formula & space group & theory & remark & enthalpy of mixing ΔH_mix from the P4/mmm end members InBi and GaBi [meV/atom] \\
\hline
In2GaBi3 & P2/m & MACE-MPA-0 (machine-learned potential) & doubtful & 4.233 \\